1. Si(111), with one H on each top Si atom, etch step (*Si)GeH2(OH) → *SiH + GeH(OH)(g) (GeH(OH) leaving), 1.15 nm² cell: transition-state theory on r2SCAN+rVV10 (remark: this method missed its lab check on barriers) log10 of the rate constant of crossing the barrier in s⁻¹ (25 °C) -11.2, log10 of the rate constant of crossing the barrier in s⁻¹ (250 °C) -0.8, log10 of the rate constant of crossing the barrier in s⁻¹ (600 °C) 4.7